DFT results

According to r2SCAN+rVV10, for its lowest face, CsTi28B32O8N8 (P-6m2) has a surface energy of 0.31 J/m² and a work function of 1.71 eV.

According to r2SCAN, for its lowest face, Li2Ba3B12Se3 (P-4m2, #115) has a surface energy of 0.19 J/m².

According to r2SCAN, for its lowest face, MnAl2Si (P4/nmm, #129) has a surface energy of 1.06 J/m² and a work function of 4.07 eV.

According to r2SCAN, for its lowest face, Ti3CN (P3_112, #151) has a surface energy of 1.99 J/m² and a work function of 3.60 eV.

According to r2SCAN+rVV10, for its lowest face, NaNb8In (P4/nmm, #129) has a surface energy of 0.33 J/m² and a work function of 3.07 eV.

At the r2SCAN+rVV10, for its lowest face level, Zr3Si3TeSe2 (Cmm2, #35) shows a surface energy of 0.26 J/m² and a work function of 4.87 eV.

At the r2SCAN+rVV10, for its lowest face level, CsRbWMo2Tc3Sb3Se3 (P2_1/m, #11) shows a surface energy of 0.26 J/m² and an ionisation energy of the face of 3.26 eV.

According to r2SCAN, for its lowest face, CsTlLa2Th2Ti2O12 (Pmma, #51) has a surface energy of 0.05 J/m² and an ionisation energy of the face of 3.19 eV.

According to r2SCAN, for its lowest face, Sr5Rh16O32 (Cm) has a surface energy of 0.33 J/m² and a work function of 4.81 eV.

At the r2SCAN, for its lowest face level, YNb2C3 (P-3m1, #164) shows a surface energy of 1.28 J/m² and a work function of 3.48 eV.

According to LDA, for its lowest face, GaTi36O18 (P3m1, #156) has a surface energy of 0.48 J/m² and a work function of 5.08 eV.

At the r2SCAN+rVV10, for its lowest face level, KSrMg2Sn2 (P4/nmm, #129) shows a surface energy of 0.20 J/m² and a work function of 2.24 eV.

According to PBEsol, for its lowest face, Ti7S8 (Amm2) has a surface energy of 0.19 J/m² and a work function of 5.60 eV.

At the r2SCAN, for its lowest face level, Sr2Nb2O7 (Cmc21) shows a surface energy of 0.46 J/m² and an ionisation energy of the face of 6.85 eV.

According to r2SCAN, for its lowest face, Zr13N15 (P-1, #2) has a surface energy of 1.41 J/m² and a work function of 2.32 eV.

According to r2SCAN+rVV10, for its lowest face, HgZn3Si21P3 (P-31m, #162) has a surface energy of 0.22 J/m².

At the r2SCAN+rVV10, for its lowest face level, BaCuGeO (P4/nmm) shows a surface energy of 0.65 J/m² and a work function of 1.23 eV.

At the r2SCAN, for its lowest face level, Lu4Ni3Si3I (P-6m2, #187) shows a surface energy of 0.29 J/m² and a work function of 3.43 eV.

In experiments on TaC (Fm-3m), the work function is 3.93 eV (298 K). According to r2SCAN, for its lowest face, rock salt TaC has a surface energy of 1.68 J/m² and a work function of 3.60 eV.

At the r2SCAN+U, for its lowest face level, olivine-type CaMnGeO4 shows a surface energy of 0.71 J/m² and an ionisation energy of the face of 5.13 eV.

According to r2SCAN+rVV10, for its lowest face, CsRbNi9In11 (R3m, #160) has a surface energy of 0.12 J/m².

At the r2SCAN+rVV10, for its lowest face level, HgSn9Se18 (C2/m) shows a surface energy of 0.12 J/m² and an ionisation energy of the face of 5.55 eV.

At the r2SCAN, for its lowest face level, Sc3Zr6Ga2Ge6Te (Pmmn) shows a surface energy of 0.10 J/m² and a work function of 3.77 eV.

At the r2SCAN, for its lowest face level, BaCu2O4 (Pnma, #62) shows a surface energy of 0.35 J/m² and an ionisation energy of the face of 5.41 eV.